Simulation summary

- Y2SO6 (space group I-42m): HSE12s computed bandgap 7.38 eV
- C6H18B3Cl6N3Si3 (space group R3c): LAK computed bandgap 5.72 eV
- scandium indium gallium nitride ScIn6GaN8 (space group P3m1): mBEEF computed bandgap 0.58 eV
- hafnium zirconium titanium selenide HfZrTiSe6 (space group P312), +0.5% biaxial strain in the (0001) plane: rev-vdW-DF2 computed bandgap 0.00 eV
- SrLaAgZn (space group Cm): hybrid DFT (HSE06) computed bandgap 0.00 eV
- In4S2Se3Te (space group Pm), at 3 GPa: HSE06+D3(BJ) computed bandgap 0.41 eV
- sodium zinc aluminum selenide NaZn2AlSe4 (space group Ama2): N12 computed bandgap 0.84 eV
- B6NAs5 (space group Pmm2): hybrid DFT (HSE06) computed bandgap 1.17 eV
- WMo2Se4Te2 (space group P3m1), +2.4% uniaxial strain along [11-20]: HSE06+D3 computed bandgap 0.75 eV
- Cu2MgSiSSe3 (space group Cm): LC-ωPBE computed bandgap 6.97 eV
- B2 magnesium oxide, at 16 GPa: DFT (PBEsol) computed bandgap 3.34 eV; vs observed: MgO (rock-salt, Fm-3m) at ambient pressure: band gap 7.8 eV (approximate)
- Sr4SeTe3 (space group Cmmm), +2.4% uniaxial strain along [100], other dimensions held: DFT (r2SCAN) computed bandgap 2.14 eV